Crystal, Space group, System, Functional, Result
CuAgGa₂Se₂Te₂, #1, same cell size and shape as CuAgAl₂Se₂Te₂, DFT (r2SCAN), average distance from each atom to its closest neighbor 2.497 Å; Ga-site bond length averaged over the 4 nearest neighbours 2.538 Å
NbW₂Mo₂C₅, #156, -, DFT (r2SCAN), electronic density of states near the Fermi level (within about 0.2 eV) 0.269 states/eV per atom
ZrIr2Zn, P4/mmm, +0.75% biaxial strain in the (110) plane, PET-OMat-S (machine-learned potential), elastic strain energy 2.061 meV/atom; mean in-plane stress σ∥ (positive = tensile) 2.784 GPa
RuAu₃, #187, -, AM05, formation energy 0.29 eV/atom
plumbous oxide, #62, biaxially strained by -3% in the (100) plane, r²SCAN+rVV10, elastic strain energy 8.828 meV/atom
In₃Al₂AsSb₄, #160, at a pressure of 4.5 GPa, BEEF-vdW, softest optical mode frequency at q = 0 (negative if unstable) 20.53 cm-1
MgB₂SiO₆, #148, -, MACE-MPA-0 (machine-learned potential), softest optical mode frequency at q = 0 (negative if unstable) 267.3 cm-1
TlAsS₂, #160, -, hybrid DFT (HSE06), softest optical mode frequency at q = 0 (negative if unstable) -87.83 cm-1